First-principles data

Formula	Space group	Case	Method	Result	experiment
LiBa4Bi3O12	Im-3m, #229	uniaxial ε_[111] = +2%, ε⊥ = 0	DFT-HSE06	theoretical lowest direct band-gap energy E_dir 1.989 eV; energy relative to the unstrained structure 2.995 meV atom⁻¹; uniaxial stress (tension positive) 3.415 GPa	-
chalcopyrite silver indium ditelluride	-	under biaxial strain of +0.5% in the (100) plane	DFT-HSE06	theoretical lowest direct band-gap energy E_dir 0.983 eV; energy relative to the unstrained structure 0.227 meV atom⁻¹; average in-plane stress (tensile positive) 0.210 GPa	unstrained AgInTe2 (I-42d): smallest direct gap 1.12 eV (300 K, absorption)
SnSiGeO6	P1	+2.4% biaxial strain in the (010) plane, other dimensions held	WC	theoretical lowest direct band-gap energy E_dir 3.045 eV	-
ordered In0.25Ga0.75P0.5Sb0.5	Cmm2, #35	uniaxial ε_[100] = +3%, ε⊥ = 0	DFT-HSE06	theoretical lowest direct band-gap energy E_dir 0.510 eV	-
CsRbWO4	I-4	on the lattice of CsRbOsO4	DFT-HSE06	theoretical lowest direct band-gap energy E_dir 5.926 eV	-
Na2InBS4	I-4	-	WC	theoretical lowest direct band-gap energy E_dir 2.553 eV	-
ordered SnTe0.25S1.75	P3m1, #156	under biaxial strain of -1.5% in the (0001) plane	rVV10	theoretical lowest direct band-gap energy E_dir 0.631 eV	-
RbZnP	P-6m2, #187	-	DFT-r2SCAN	theoretical lowest direct band-gap energy E_dir 1.129 eV	-